Q: What does DFT-LDA give for the (110) surface of CoNiAl2 (P4/mmm) (5.9 Å film)?
A: The density of states within about 0.2 eV of the Fermi energy is 0.596 states/eV per atom.

Task: estimate the DFT (PBE) result for the (010) TiZrSi4 surface (Amm2, no. 38) (5.4 Å thick film).
Answer: density of states within about 0.2 eV of the Fermi energy 0.817 states/eV per atom

Task: estimate the revPBE result for the (111) AuCu3-type Pb3La surface (5.7 Å thick film) (remark: doubtful).
Answer: density of states within about 0.2 eV of the Fermi energy 0.813 states/eV per atom

Q: What does rev-vdW-DF2 give for a 2D form of ReMoS4 (Pm, no. 6) (2 layers thick)?
A: The density of states within about 0.2 eV of the Fermi energy is 0.502 states/eV per atom.

Task: estimate the DFT (PBEsol) result for a (001) film of RuCoSi2 (about 9 Å thick).
Answer: density of states within about 0.2 eV of the Fermi energy 0.469 states/eV per atom

Q: What does DFT (PBEsol) give for the (110) TiZrN2 surface (P4/mmm, no. 123) (6.7 Å thick film)?
A: The density of states within about 0.2 eV of the Fermi energy is 0.413 states/eV per atom.

Task: estimate the PBE+D3(BJ) result for NiSe (P4/nmm).
Answer: density of states within about 0.2 eV of the Fermi energy 1.067 states/eV per atom and mean magnitude of the group velocity on the Fermi surface 3.153 10⁵ m/s

Task: estimate the PBEsol+SOC result for a (001) film of WMo (about 13 Å thick ({110} on the underlying cubic axes)) (remark: doubtful: the average over energy may be far from the value at the Fermi level itself, and can even change the other way).
Answer: density of states within about 0.2 eV of the Fermi energy 0.683 states/eV per atom